Simulation summary

β-Si3N4, silicon vacancies, defect charge -4, conc. 1E20 cm-3, w/o free-carrier scattering, directional avg. by r2SCAN + T-matrix and Boltzmann transport (remark: this method missed its lab check on dopants that give free carriers; the defect's scattering is probably a little low; this method makes the pure crystal's conductivity far too high; a lower structure may have been missed; this charge state may not be the stable one) -> added thermal resistivity at 300 K 7.0 m K/kW
InGaZnO4 (amorphous, quench rate = 270 K/ps), O atom (of those within 4 Å) whose 1s level changes most at an O vacancy (charge +2) by r2SCAN with a full core hole (remark: such values missed their lab check; a learned potential made the glass; some sites aren't minima in HSE06; some sites include a lasting rearrangement of the glass) -> shift of the centroid of the O K-edge absorption (relative to the same atom without the defect, mean over 16 sites) -0.01 eV, shift of the centroid of the O K-edge absorption (relative to the same atom without the defect, lowest of 16 sites) -0.48 eV, shift of the centroid of the O K-edge absorption (relative to the same atom without the defect, highest of 16 sites) 0.32 eV, scatter (1σ) of the shift of the centroid of the O K-edge absorption (over 16 sites) 0.22 eV, shift of the centroid of the O K-edge absorption (relative to the same atom without the defect, mean over the 3 sites where it's bonded to 1 In and 2 Ga) -0.13 eV, shift of the centroid of the O K-edge absorption (relative to the same atom without the defect, mean over the 4 sites where it's bonded to 1 In, 1 Ga and 2 Zn) -0.06 eV
PtSi [Pnma], free-standing 0.44 nm diameter [001] nanowire, 6 atoms per repeat, as Pt3Si3 by PBEsol on rescaled r2SCAN geometries (remark: partly reconstructed from the ideal cut) -> density of states at the Fermi level (broadened, with the Fermi level inside its gap) 0.0008 states/(eV atom)
amorphous indium gallium zinc oxide with an atomic ratio of In:Ga:Zn = 2:2:1, O atom (neighbours Ga at 1.86 Å (which has 4 O), In at 2.10 Å (5 O), In at 2.13 Å (6 O)), undefected host, quenched structure no. 5 by r2SCAN meta-GGA (remark: not checked against measurements; a learned potential made the glass) -> initial-state O 1s binding-energy shift (relative to its element's mean in the defect-free film) -0.15 eV
amorphous indium gallium zinc oxide with an atomic ratio of In:Ga:Zn = 2:1:1, In atom (bonded to 5 O; 3.85 Å from the defect) at an O vacancy (charge 0; the missing O was bonded to 3 In and 1 Zn; nearest metals Zn at 1.7 Å, In at 2.1 Å, In at 2.1 Å, In at 2.6 Å and In at 3.5 Å) by r2SCAN meta-GGA (remark: not checked against measurements; a learned potential made the glass; with the core hole its sign may differ) -> initial-state In 1s binding-energy shift (relative to its element's mean in the defect-free film) 0.04 eV, initial-state In 1s binding-energy shift (relative to the same atom without the defect) -0.03 eV
amorphous AlF3, reaction Al* + 3 F* + 3 Hacac(g) → Al vacancy + Al(acac)3(g) + 3 HF(g) at a top Al atom (originally bonded to 5 F), surface area of 1.39 nm² per cell by RPBE//r2SCAN+rVV10 (remark: r2SCAN+rVV10 missed its lab check on which materials etch; one site of one small amorphous model) -> overall reaction energy per atom removed 2.22 eV
single Mo adatom on 1 ML pseudomorphic Pt/Ir(111) by DFT (PBEsol) (remark: the same calculation in r2SCAN+rVV10 missed its lab check on metal adatoms; functionals disagree on its spin; the added element's arrangement is assumed) -> adsorption energy from the free atom (negative if bound) -4.144 eV
amorphous indium gallium zinc oxide with an atomic ratio of In:Ga:Zn = 3:1:2, Zn atom (bonded to 5 O; to 4 O without the defect; 3.56 Å from the defect) at an O vacancy holding two H (charge 0; as two H on metals; the missing O was bonded to 1 In, 1 Ga and 2 Zn; nearest metals Zn at 1.9 Å, Ga at 1.9 Å, Zn at 2.2 Å, In at 2.8 Å and Ga at 3.4 Å) by r2SCAN meta-GGA (remark: such values missed their lab check; a learned potential made the glass; the sign means little, as η is near 1) -> quadrupole coupling C_Q of ⁶⁷Zn -16.7 MHz, field-gradient asymmetry η 0.96
amorphous InZnO_x (In/Zn = 1/3), O atom (bonded to 4 Zn; 3.61 Å from the defect) at interstitial H (charge -1; as H on metal; nearest metals Zn at 1.7 Å, Zn at 1.7 Å, Zn at 2.5 Å, Zn at 2.7 Å and Zn at 2.8 Å) by HSE06 on r2SCAN geometries (remark: such values missed their lab check; a learned potential made the glass; usually not the lowest form at this charge) -> quadrupole coupling C_Q of ¹⁷O 2.87 MHz
water-induced Sn–O bond scission in aqueous Sn(OH)3-OSn(OH)3 (a molecular model of SnO2), no further explicit waters, etchant at 1 mol/L, hydrolysis by PBE0-D3(BJ)/SMD//B3LYP-D4 (remark: this method missed its lab check; includes the metal's uptake of water; the metal may hold too few waters; forms with a further bridge, which can be much lower, were left out) -> Gibbs energy of the reactant complex relative to the separated reactants (25 °C) -10.3 kJ/mol, Gibbs energy of the transition state relative to the separated reactants (Sn-O breaks, 25 °C) 22.4 kJ/mol, Gibbs energy of the product complex relative to the separated reactants (25 °C) 14.2 kJ/mol
pair of neutral As and Xe atoms in vacuum, lowest-lying state found, measured from the free-atom dissociation limit by scalar-relativistic Hartree-Fock (remark: not checked against measurements) -> interaction energy (1.3 Å apart) 71.79 eV, interaction energy (1.4 Å apart) 50.66 eV, interaction energy (1.5 Å apart) 35.85 eV, interaction energy (1.6 Å apart) 25.46 eV, interaction energy (1.8 Å apart) 13.16 eV, interaction energy (2 Å apart) 7.268 eV
non-crystalline Al2O3 with 7.2 surface OH groups per square nanometer, reaction C4H10O3P* + H* → C4H10 + HO3P* at a full inhibitor layer of butylphosphonic acid (bound by BuPO3H2 + OH* → PC4H10O3* + H2O; 5.4 per nm²), A = 1.11 nm² per cell by HSE06-D3(BJ)//r2SCAN+rVV10 (remark: r2SCAN+rVV10 missed its lab check on layers' densities and losses; a higher saddle may lie on the way; one patch of a glass that a learned potential made; other bonds change too; the slab has a lower form) -> activation barrier 3.46 eV
amorphous In-Ga-Zn oxide (In:Ga:Zn = 1:1:2), O atom (bonded to 2 Ga and 1 Zn; 2.68 Å from the defect) at interstitial H (charge -1; as H on metal; nearest metals Ga at 1.6 Å, Zn at 2.1 Å, Ga at 2.6 Å, Zn at 2.7 Å and Ga at 3.1 Å) by r2SCAN meta-GGA (remark: such values missed their lab check; a learned potential made the glass; usually not the lowest form at this charge) -> quadrupole coupling C_Q of ¹⁷O 5.00 MHz, field-gradient asymmetry η 0.23
Pbcn-phase HfO2 with Zr substituting 50% of the cations, relaxed lattice parameters and positions (zero stress), one Hf16Zr16O64 SQS, no configurational averaging by r2SCAN+rVV10 -> effective coordination number of Zr 5.8, mean bond length of Zr 2.095 Å, effective coordination number of Hf 5.8, mean bond length of Hf 2.082 Å, effective coordination number of O 2.9, mean bond length of O 2.088 Å
missing O atom near the interface of amorphous Al2O3 with amorphous InGaZn4O7, 6.4 Å into the amorphous InGaZn4O7 from interface 1, total charge 0, reaction: the O vacancy + H2 → 2 H on its cations by HISS + transition-state theory with a kT/h prefactor (remark: one path at one site in one model; not checked against measurements) -> log10 of the zero-point-corrected forward rate per second (at 125 °C) 0.1, log10 of the zero-point-corrected forward rate per second (at 400 °C) 5.6, log10 of the zero-point-corrected reverse rate per second (at 125 °C) -3.7, log10 of the zero-point-corrected reverse rate per second (at 400 °C) 3.3
clean GaP(001)-2×4 with mixed dimers, reaction SiH4(g) → SiH3* + H* (dissociative adsorption; SiH3 goes to the P atom and H to the Ga atom) at the two atoms of one dimer (bare Ga and bare P), 2.36 nm² cell by r2SCAN+rVV10 -> length of the new Si-P bond in the product 2.23 Å, length of the new H-Ga bond in the product 1.56 Å
amorphous InZnO_x (In/Zn = 5/1), O atom (bonded to 3 In and 1 Zn at 2.02 to 2.23 Å), undefected host, quenched structure no. 1 by HSE06 on r2SCAN geometries (remark: such values missed their lab check; a learned potential made the glass) -> quadrupole coupling C_Q of ¹⁷O -1.48 MHz
rhodium silicide RhSi [Pnma], neutral silicon vacancy (V_Si), μ_Si taken from the elemental phase by r2SCAN meta-GGA (remark: not checked against measurements) -> formation energy 3.05 eV
Mo(CO)6 adsorbed on hydroxylated rutile SnO2(110), with 4.7 terminal OH and 4.7 bridging OH per nm², non-dissociative adsorption, θ = 0.78 nm⁻² by ωB97M-V//r2SCAN+rVV10 (remark: not checked against measurements; depends on the slab's thickness) -> adsorption energy (negative if bound) -0.46 eV
cyclo[C(CHC)CH(O)CCHCHCH]* → cyclo[C(CHC)CCHCHCCH(O)]* + H* on Ru(10-15) by r2SCAN+rVV10//rev-vdW-DF2 (remark: not checked against measurements) -> reaction energy (each species adsorbed separately) 0.08 eV
bare C54-phase TiSi2(001), inhibitor layer of acetic acid (bound by AcOH → C2H3O2* + H*), lateral cell area 1.57 nm², 0.6 molecules per square nanometre by r2SCAN+rVV10 (remark: the slab has a lower form) -> mean length of the C-Si bonds to the surface 1.96 Å, mean length of the O-Ti bonds to the surface 2.01 Å, mean length of the O-Si bonds to the surface 1.74 Å, mean Bader charge of a molecule's largest adsorbed fragment -2.12 e, change in the cell's dipole moment from the uninhibited surface (positive if its positive end points outward) 0.01 e Å
hydroxyl-covered anatase TiO2(001) with a terminal OH density of 4.7 × 10¹⁴ cm⁻², N atom (in C4H12N2Ti; bonded to 2 C and Ti, and to Ti of the surface) of the adsorbed product of the step O-H* + O-Ti(NMe2)3* → (O)2Ti(NMe2)2* + HNMe2 (earlier: Ti(NMe2)4 binds at O-H and loses NMe2 as HNMe2), surface coverage 0.78 nm⁻² by PBEsol ΔSCF on r2SCAN+rVV10 geometries (remark: not checked against measurements; the real surface's full reconstruction is left out; the product may have lower forms) -> core-level N 1s binding-energy shift (relative to N bonded to 2 C and Ti in gaseous Ti(NMe2)4) 0.77 eV
the gas-phase dissociation HNsBu2 → CH3CH2CH(CH3)NH + CH3CHCH2CH3, parent molecule: di-sec-butylamine by B2GP-PLYP-D3(BJ)//ωB97X-D3(BJ) (remark: not checked against measurements) -> bond dissociation energy at 0 K 3.34 eV
the reaction CH2N(CH2)CH2C(CH2)O* → CH2C(CH2)O* + CH2NCH2* on Cu(111) by optB88-vdW//rev-vdW-DF2 (remark: not checked against measurements) -> reaction energy (each species adsorbed separately) 0.03 eV